PBEsol + Landauer transport run on the bcc Mo(110) / Al-terminated θ-CuAl2(110) junction, listed from the bottom up, matched at 11:4 surface cells, strained by up to 2.6%, each crystal's close-packed rows turned from the last one's by 13° (remark: the same calculation in r2SCAN missed its lab check on sharp joins of pure metals; an idealized interface; may not be converged; a lower structure may exist) finished: resistance-area product = 2.07 fΩ m², average reflection probability R for electrons incident from the lower Mo side = 72.2 %, average reflection probability of electrons arriving from the overlying CuAl2 = 63.3 %, G/A (Landauer) = 0.3270 ×10¹⁵ S/m²
r²SCAN + Landauer transport run on Σ55 (9-52)[11-2] symmetric tilt grain boundary in bcc Ta (remark: this method missed its lab check; may depend on the cell's size) finished: resistance-area product = 1.15 fΩ m², mean electron reflection probability = 66.6 %, G/A (Landauer) = 0.5783 ×10¹⁵ S/m²
PBEsol + Landauer transport run on Al substituting for Sc at the asymmetric 35.4° grain boundary (1 -4 1)/(-11 -4 5) (Σ27) in L12 Al3Sc, lowest arrangement found, 1.88 antisite atoms per nm² (remark: the same calculation in r2SCAN missed its lab check on pure metals' clean boundaries) finished: resistance-area product = 1.69 fΩ m², mean electron reflectivity seen from the (1 -4 1) grain = 49.7 %, mean electron reflectivity seen from the (-11 -4 5) grain = 48.6 %, G/A (Landauer) = 0.2916 ×10¹⁵ S/m²
r²SCAN + Landauer transport run on (110)/(110) interface of body-centered cubic molybdenum and Os2Al3-type Ru2Al3, bottom-up sequence, lattice matching 13:3 (surface cells), largest strain 2.3%, in-plane rotation of close-packed rows 1° per successive crystal (remark: this method missed its lab check on sharp joins of pure metals; an idealized interface) finished: resistance-area product = 2.55 fΩ m², average reflection probability R for electrons incident from the lower Mo side = 77.7 %, average reflection probability of electrons arriving from the overlying Ru2Al3 = 51.7 %, G/A (Landauer) = 0.2534 ×10¹⁵ S/m²
r²SCAN + Landauer transport run on [010]-tilt symmetric (203) grain boundary in WSi2 (C11b structure) (remark: this method missed its lab check on pure metals' clean boundaries; a lower structure may exist; sensitive to the cell, as the crystal has few channels; may not be converged) finished: resistance-area product = 11.8 fΩ m², mean electron reflection probability = 64.2 %, G/A (Landauer) = 0.05427 ×10¹⁵ S/m²
LAK + Landauer transport run on Σ55 (756)[11-2] symmetric tilt grain boundary in fcc Rh (remark: the same calculation in r2SCAN missed its lab check) finished: resistance-area product = 0.289 fΩ m², mean electron reflection probability = 39.4 %, G/A (Landauer) = 1.362 ×10¹⁵ S/m²
r²SCAN + Landauer transport run on the (50-52) twin boundary in WC-type MoP (remark: this method missed its lab check on pure metals' clean boundaries; a lower structure may exist; may depend on the cell's size) finished: resistance-area product = 2.86 fΩ m², mean electron reflection probability = 64.2 %, G/A (Landauer) = 0.2241 ×10¹⁵ S/m²
r²SCAN + Landauer transport run on Σ5 (210)[001] symmetric tilt grain boundary in bcc Nb (remark: this method missed its lab check) finished: resistance-area product = 0.520 fΩ m², mean electron reflection probability = 49.7 %, G/A (Landauer) = 0.9562 ×10¹⁵ S/m²
LAK + Landauer transport run on the Al-rich antiphase boundary on (1 0 0) with displacement vector 1/2[1 -1 1] in CsCl-type OsAl (remark: the same calculation in r2SCAN missed its lab check on pure metals' clean boundaries) finished: resistance-area product = 2.95 fΩ m², mean electron reflection probability = 78.7 %, G/A (Landauer) = 0.2668 ×10¹⁵ S/m²
r²SCAN + Landauer transport run on two MnP-type NiSi(010) electrodes joined by 3.5 O atoms per nm², written bottom/top, parallel close-packed rows (remark: this method missed its lab check on sharp joins of pure metals; an idealized interface; a lower structure may exist) finished: resistance-area product = 1.30 fΩ m², mean electron reflection probability = 42.0 %, G/A (Landauer) = 0.3234 ×10¹⁵ S/m²
PBEsol + Landauer transport run on Σ5 (210)[001] symmetric tilt grain boundary in bcc Mo (remark: the same calculation in r2SCAN missed its lab check) finished: resistance-area product = 0.909 fΩ m², mean electron reflection probability = 53.3 %, G/A (Landauer) = 0.5857 ×10¹⁵ S/m²
LAK + Landauer transport run on Σ83 (735)[11-2] symmetric tilt grain boundary in rock-salt TiN (remark: the same calculation in r2SCAN missed its lab check on pure metals' clean boundaries) finished: resistance-area product = 1.17 fΩ m², mean electron reflection probability = 60.3 %, G/A (Landauer) = 0.5143 ×10¹⁵ S/m²
PBEsol + Landauer transport run on hcp Ru(0001) / 11 atomic planes of Ta-terminated WC-type TaN(0001) / hcp Ru(0001) junction, layers given from bottom to top, coincidence supercell of 16:13:16 surface cells, strain ≤ 1.4%, close-packed directions rotated by 14° then 14° from one crystal to the next (remark: the same calculation in r2SCAN missed its lab check on sharp joins of pure metals; an idealized interface; tunneling, so only an order of magnitude) finished: resistance-area product = 76.3 fΩ m², mean electron reflection probability = 99.2 %, G/A (Landauer) = 0.01301 ×10¹⁵ S/m²
PBEsol + Landauer transport run on hcp Ru(0001) / D022 Al3Nb(112) junction, bottom-up sequence, lattice matching 13:3 (surface cells), largest strain 2%, in-plane rotation of close-packed rows 21° per successive crystal (remark: the same calculation in r2SCAN missed its lab check on sharp joins of pure metals; an idealized interface; sensitive to the cell, as the crystal has few channels) finished: resistance-area product = 7.77 fΩ m², average reflection probability R for electrons incident from the lower Ru side = 95.4 %, average reflection probability of electrons arriving from the overlying Al3Nb = 24.9 %, G/A (Landauer) = 0.07739 ×10¹⁵ S/m²
r²SCAN + Landauer transport run on Σ33 (441)[1-10] symmetric tilt grain boundary in CsCl-type RuAl (remark: this method missed its lab check on pure metals' clean boundaries) finished: resistance-area product = 0.811 fΩ m², mean electron reflection probability = 52.6 %, G/A (Landauer) = 0.6487 ×10¹⁵ S/m²
PBEsol + Landauer transport run on hcp Ru(0001) / 7.2 F atoms per nm² / CsCl-type RuAl(110) junction, ordered bottom → top, 15:8 lateral supercell, strained ≤2%, close-packed directions in parallel (remark: the same calculation in r2SCAN missed its lab check on sharp joins of pure metals; an idealized interface; its magnetic state is unsure; a lower structure may exist) finished: resistance-area product = 1.88 fΩ m², average reflection probability R for electrons incident from the lower Ru side = 76.3 %, average reflection probability of electrons arriving from the overlying RuAl = 71.2 %, G/A (Landauer) = 0.3922 ×10¹⁵ S/m²
PBEsol + Landauer transport run on Ru(0001)/Cl/Ru(0001) sandwich (hcp Ru, 12.3 Cl atoms per nm²), written bottom/top, parallel close-packed rows (remark: the same calculation in r2SCAN missed its lab check on sharp joins of pure metals; an idealized interface; tunneling, so only an order of magnitude) finished: resistance-area product = 198 fΩ m², mean electron reflection probability = 99.7 %, G/A (Landauer) = 0.005028 ×10¹⁵ S/m²
LAK + Landauer transport run on the asymmetric 43.2° grain boundary (5 -8 4)/(-10 -2 1) (Σ35) in bcc W (remark: the same calculation in r2SCAN missed its lab check) finished: resistance-area product = 1.79 fΩ m², mean electron reflectivity seen from the (5 -8 4) grain = 56.0 %, mean electron reflectivity seen from the (-10 -2 1) grain = 58.6 %, G/A (Landauer) = 0.3201 ×10¹⁵ S/m²
PBEsol + Landauer transport run on asymmetric 77° (-7 1 5)/(0 1 -2) GB in C54-phase TiSi2, a < b < c setting (remark: the same calculation in r2SCAN missed its lab check on pure metals' clean boundaries; a form of nearly equal energy has another resistance) finished: resistance-area product = 2.35 fΩ m², mean electron reflectivity seen from the (-7 1 5) grain = 61.3 %, mean electron reflectivity seen from the (0 1 -2) grain = 57.1 %, G/A (Landauer) = 0.2521 ×10¹⁵ S/m²
LAK + Landauer transport run on Rh/TaC/Rh trilayer of fcc Rh(111) and rock-salt TaC(001), the TaC being 4 atomic planes thick, bottom layer first, near-coincidence cell with 5, 3 and 5 surface unit cells, strain no more than 2.9%, twist angles between neighbouring crystals' close-packed directions θ_1 = 14°, θ_2 = 14°, parallel lead orientations (no twin) (remark: the same calculation in r2SCAN missed its lab check on sharp joins of pure metals; an idealized interface) finished: resistance-area product = 1.92 fΩ m², mean electron reflection probability = 81.2 %, G/A (Landauer) = 0.4229 ×10¹⁵ S/m²
r²SCAN + Landauer transport run on the asymmetric 90° grain boundary (0 0 -1)/(2 -1 0) in D022 Al3Ti (remark: this method missed its lab check on pure metals' clean boundaries) finished: resistance-area product = 3.06 fΩ m², mean electron reflectivity seen from the (0 0 -1) grain = 59.8 %, mean electron reflectivity seen from the (2 -1 0) grain = 62.1 %, G/A (Landauer) = 0.1990 ×10¹⁵ S/m²
r²SCAN + Landauer transport run on the Σ85 (760)[001] symmetric tilt grain boundary in fcc Cu (remark: this method missed its lab check; a lower structure may exist; may depend on the cell's size) finished: resistance-area product = 0.0456 fΩ m², mean electron reflection probability = 5.07 %, G/A (Landauer) = 1.113 ×10¹⁵ S/m²
PBEsol + Landauer transport run on Σ3 (22-1)/(001)[1-10] asymmetric tilt grain boundary in rock-salt TiC (remark: the same calculation in r2SCAN missed its lab check on pure metals' clean boundaries) finished: resistance-area product = 24.7 fΩ m², mean electron reflectivity seen from the (22-1) grain = 89.1 %, mean electron reflectivity seen from the (001) grain = 88.2 %, G/A (Landauer) = 0.03581 ×10¹⁵ S/m²
LAK + Landauer transport run on Si substituting for Mo at the asymmetric 60° grain boundary (-9 3 4)/(-5 -1 20) in C11b MoSi2, energetically preferred among the arrangements tried, N_antisite/A = 1.66 nm⁻² (remark: the same calculation in r2SCAN missed its lab check on pure metals' clean boundaries; sensitive to the cell, as the crystal has few channels; may not be converged) finished: resistance-area product = 128 fΩ m², mean electron reflectivity seen from the (-9 3 4) grain = 93.1 %, mean electron reflectivity seen from the (-5 -1 20) grain = 94.0 %, G/A (Landauer) = 0.007281 ×10¹⁵ S/m²
r²SCAN + Landauer transport run on fcc Ir bicrystal boundary of Σ3 asymmetric tilt type, (771)∥(113), tilt axis [1-10] (remark: this method missed its lab check) finished: resistance-area product = 0.317 fΩ m², mean electron reflectivity seen from the (771) grain = 38.6 %, mean electron reflectivity seen from the (113) grain = 39.4 %, G/A (Landauer) = 1.230 ×10¹⁵ S/m²
PBEsol + Landauer transport run on the Σ31 (7-32)[11-2] symmetric tilt grain boundary in CsCl-type RhAl (remark: the same calculation in r2SCAN missed its lab check on pure metals' clean boundaries) finished: resistance-area product = 3.51 fΩ m², mean electron reflection probability = 61.1 %, G/A (Landauer) = 0.1740 ×10¹⁵ S/m²
LAK + Landauer transport run on Σ19 (532)[-111] symmetric tilt grain boundary in CsCl-type NiAl (remark: the same calculation in r2SCAN missed its lab check on pure metals' clean boundaries; may depend on the cell's size) finished: resistance-area product = 0.551 fΩ m², mean electron reflection probability = 36.6 %, G/A (Landauer) = 0.6630 ×10¹⁵ S/m²
LAK + Landauer transport run on (11-20) boundary between twin-related grains of WC-type TaN (remark: the same calculation in r2SCAN missed its lab check on pure metals' clean boundaries; sensitive to the cell, as the crystal has few channels) finished: resistance-area product = 312 fΩ m², mean electron reflection probability = 90.0 %, G/A (Landauer) = 0.002882 ×10¹⁵ S/m²
PBEsol + Landauer transport run on the bcc Mo(110) / AlAu2-terminated P21/m AuAl(101) junction, listed from the bottom up, matched at 13:3 surface cells, strained by up to 1.7%, each crystal's close-packed rows turned from the last one's by 6° (remark: the same calculation in r2SCAN missed its lab check on sharp joins of pure metals; an idealized interface; may not be converged; a lower structure may exist) finished: resistance-area product = 2.22 fΩ m², average reflection probability R for electrons incident from the lower Mo side = 75.3 %, average reflection probability of electrons arriving from the overlying AuAl = 53.7 %, G/A (Landauer) = 0.2909 ×10¹⁵ S/m²
LAK + Landauer transport run on the bcc W(110) / C11b MoSi2(110) junction, listed from the bottom up, matched at 10:4 surface cells, strained by up to 0.6%, each crystal's close-packed rows turned from the last one's by 4° (remark: the same calculation in r2SCAN missed its lab check on sharp joins of pure metals; an idealized interface; sensitive to the cell, as the crystal has few channels) finished: resistance-area product = 14.0 fΩ m², average reflection probability R for electrons incident from the lower W side = 92.6 %, average reflection probability of electrons arriving from the overlying MoSi2 = 51.2 %, G/A (Landauer) = 0.05135 ×10¹⁵ S/m²
PBEsol + Landauer transport run on the asymmetric 27.8° grain boundary (2 -8 7)/(-10 4 1) (Σ13) in fluorite PtAl2 (remark: the same calculation in r2SCAN missed its lab check on pure metals' clean boundaries; may depend on the cell's size; may not be converged) finished: resistance-area product = 0.934 fΩ m², mean electron reflectivity seen from the (2 -8 7) grain = 45.5 %, mean electron reflectivity seen from the (-10 4 1) grain = 46.3 %, G/A (Landauer) = 0.4914 ×10¹⁵ S/m²
PBEsol + Landauer transport run on Σ3 (55-1)/(117)[1-10] asymmetric tilt grain boundary in fluorite NiSi2 (remark: the same calculation in r2SCAN missed its lab check on pure metals' clean boundaries) finished: resistance-area product = 3.07 fΩ m², mean electron reflectivity seen from the (55-1) grain = 64.5 %, mean electron reflectivity seen from the (117) grain = 62.8 %, G/A (Landauer) = 0.2070 ×10¹⁵ S/m²